Calculations on a vacuum-separated HfO₂ (010) slab containing 6 cation planes and constructed from the non-centrosymmetric orthorhombic structure (space group Pca2_1) (polar axis c, 1×2 cell, bare) with r²SCAN+rVV10 (remark: the same calculation in HSE06 missed its lab check; the k-mesh can miss a band edge) yield an ionization energy from the bulk VBM averaged over both surfaces of 7.86 eV.